Computed values

Task: estimate the r2SCAN+rVV10 shifted to the HSE06 gap result for C12H12N2O3S (No. 2).
Answer: n (λ = 589 nm, E at 59° to b) 1.68, n (λ = 589 nm, E at 34° to b) 1.94 and index of refraction at 589 nm along a principal axis tilted 42° from a 1.99

Task: estimate the r2SCAN result for Y6Ge2SbS3 (C2/m).
Answer: ratio of absorption cross-section to particle volume for a small sphere suspended in water at wavelengths of 400 to 700 nm 15 μm²/μm³ and ratio of absorption cross-section to particle volume for a small sphere suspended in water at wavelengths of 700 to 1350 nm 6.4 μm²/μm³